First-principles data

crystal & symmetry & system & theory & remark & result \\
\hline
missing O atom with H added, near the boundary of amorphous La$_2$O$_3$ on amorphous SiO$_2$ & - & z = 2.4 Å into amorphous La$_2$O$_3$, with z = 0 at interface 1 & TASK & one site in one model; the same calculation in HSE06 missed its lab check & transition level above valence band of amorphous La2O3 (+1/0) 3.77 eV \\
monoclinic HfO$_2$ & P2$_1$/c, #14 & Zr-Sn pair ($\mathrm{Zr_{Hf}}$–$\mathrm{Sn_{Hf}}$), q = -1, S = 1/2, approximately C1 symmetry & HSE06 hybrid DFT & this charge is never the stable one & net spin on all the Hf atoms 0.07 electrons; net spin on all the O atoms 0.50 electrons; net spin on all the Sn atoms 0.41 electrons; net spin on all the Zr atoms 0.02 electrons \\
wurtzite ZnS & - & stress-free, uniform polarization reversal through the layered hexagonal structure & r2SCAN meta-GGA & - & spontaneous polarization (half the charge switched along c) 63.5 μC/cm² \\
Ni & Fm-3m & free-standing 0.8 nm thick (111) film, 4 atomic layers, 300 K, current along [1-21] & RPBE on rescaled PBEsol geometries & not checked against measurements & ballistic conductance per width (Fermi level shifted by -0.2 eV) 15.8 G₀/nm; ballistic conductance per width (Fermi level shifted by -0.1 eV) 15.9 G₀/nm; ballistic conductance per width (Fermi level shifted by +0.1 eV) 15.6 G₀/nm; ballistic conductance per width (Fermi level shifted by +0.2 eV) 15.2 G₀/nm \\
near-interface O vacancy complexed with 2 F atoms at a-Al$_2$O$_3$/monolayer WSe$_2$ & - & z = 1.7 Å into amorphous Al$_2$O$_3$, with z = 0 at interface 1 & HSE06+D3(BJ) & one site in one model; a lower structure may be missing; not checked against measurements & binding energy (positive if bound) relative to 2 separate atoms of interstitial F 4.1 Å into the amorphous Al2O3 (Fermi level at the VBM of monolayer WSe2) 5.73 eV \\
ZB InP & - & Se-Cd pair ($\mathrm{Se_{P}}$–$\mathrm{Cd_{In}}$), most stable geometry for each charge state & HSE06 hybrid DFT & - & lowest principal value of the elastic dipole (positive if it expands the crystal) (charge 0) 2.5 eV; middle principal value of the elastic dipole (positive if it expands the crystal) (charge 0) 3.1 eV; highest principal value of the elastic dipole (positive if it expands the crystal) (charge 0) 3.1 eV \\
ZnInGaO$_4$ & R3m, #160 & In-site Ba ($\mathrm{Ba_{In}}$), optimal growth conditions for doping, Ba at -5.24 eV and In at -2.98 eV on a chemical-potential scale where the pure elements are 0 & r2SCAN with HSE06 band edges & not converged with the cell's size; not checked against measurements & formation energy with Fermi level at valence band top (charge +1) 3.27 eV \\
a single Al adatom on W(110), with half a layer of O in threefold hollows (2×1) & - & including any reaction with the surface & RPBE & the same calculation in r2SCAN+rVV10 missed its lab check; it reacts with the surface, and a lower structure may well be missing & binding energy against the free atom (positive if bound) 2.68 eV \\
Cu$_2$O(111) (initially clean) + 14.5 HCl(ads) per nm² & - & 1.24 nm² slab cell & RPBE//r2SCAN+rVV10 & a rebuilt layer, which a real surface needn't reach & shift of the vacuum level from the unmodified surface (against the potential deep in the slab) 0.52 eV \\
HfZrO$_4$ & Pc, #7 & W-F pair ($\mathrm{W_{Hf}}$–$\mathrm{F_{O}}$), polar orthorhombic phase, Hf and Zr in alternate (001) planes, charge -1, spin 1, on the O site with 2 Hf and 1 Zr at a mean 2.11 Å, about C1 symmetry, nucleus: Zr with 7 O at 2.07 to 2.34 Å and 1 W at 2.81 Å, 2.81 Å from the atom with the most spin & HSE06 hybrid DFT & hardly checked against measurements for such a metal; the isotropic part is numerically unsure by about 3 MHz; the isotropic part lacks core polarization & principal ⁹¹Zr hyperfine value (smallest in size) -0.28 MHz; principal ⁹¹Zr hyperfine value (middle in size) -2.37 MHz; principal ⁹¹Zr hyperfine value (largest in size) 4.17 MHz \\
alpha-Al2O3 & R-3c & Ta on Al's site, charge -1, spin 3/2, about C3 symmetry, nucleus: Al with 6 O at 1.84 to 2.01 Å, 3.51 Å from the atom with the most spin, mean of 3 alike & DD-PBE0 on HSE06 geometries & - & quadrupole coupling eQVzz/h of ²⁷Al -6.96 MHz; net spin on the atom (in its Voronoi cell) 0.005 electrons \\
rutile SnO2 & P42/mnm & Fe on Sn's site, charge -1, 5 unpaired electrons, no free-carrier scattering, averaged over directions & PBEsol (partly with r2SCAN force constants) + T-matrix and Boltzmann transport & the same calculation in r2SCAN missed its lab check on dopants that give free carriers; the defect's scattering is probably a little low; leaves out scattering by the defect's spin or reorientation & lattice thermal conductivity at 300 K (1e17 defects/cm³) 38.4 W/(m K); lattice thermal conductivity at 300 K (1e18 defects/cm³) 38.3 W/(m K); lattice thermal conductivity at 300 K (1e19 defects/cm³) 38.0 W/(m K); lattice thermal conductivity at 300 K (1e20 defects/cm³) 35.4 W/(m K); lattice thermal conductivity at 300 K (1e21 defects/cm³) 23.5 W/(m K) \\
α-cristobalite SiO2(101) with 4.9 single silanols per nm² & - & reaction O-H* + Ti(C5Me5)(OMe)3 → O-Ti(OMe)3* + C5Me5H (first ligand exchange), 1.63 nm² cell & r2SCAN+rVV10 & - & computed gap of the thin slab with its surface states (after the step, with any gaseous product gone) 4.62 eV \\
Ge monovacancy near the interface between GeO$_2$ and Ge(001) & - & 2.1 Å into the Ge from interface 1, at a site bonded to 4 Ge & HSE06 hybrid DFT & one site in one model; a metastable level; includes a wider rearrangement of the stack; its rebonding leaves an atom further out short of a bond; not converged with the cell's size; this method missed its lab check & transition level above valence band of Ge (-3/-4) 0.65 eV; transition level below conduction band of Ge (-3/-4) 0.02 eV; transition level above valence band of amorphous GeO2 (-3/-4) 4.19 eV; transition level below conduction band of amorphous GeO2 (-3/-4) 0.99 eV \\
monoclinic ZrO2 & P21/c & Cl on O's site next to N on O's site, charge -1, spin 1/2, on the O site with 4 Zr at a mean 2.21 Å and the O site with 3 Zr at a mean 2.09 Å, about C1 symmetry, nucleus: Zr with 7 O at 2.06 to 2.28 Å, 3.11 Å from the atom with the most spin & HSE06 hybrid DFT & hardly checked against measurements for such a metal; much of the isotropic part may be the PAW potential's error; the isotropic part is numerically unsure by about 3 MHz; the orbital term is left out, and may be large; the isotropic part lacks core polarization & principal ⁹¹Zr hyperfine value (smallest in size) 18.5 MHz; principal ⁹¹Zr hyperfine value (middle in size) 35.3 MHz; principal ⁹¹Zr hyperfine value (largest in size) 42.6 MHz \\
splitting of surface-bound N$_2$H$_4$ into 2 surface-bound NH$_2$ fragments on the (111) face of rhodium already carrying 3.0 PF$_3$ per square nanometer & - & slab cell with a surface area of 1.01 nm² & rev-vdW-DF2 & this method missed its lab check on clean surfaces' barriers; any barrier to entering the layer is left out & energy of the transition state relative to the gas-phase reactant -1.28 eV \\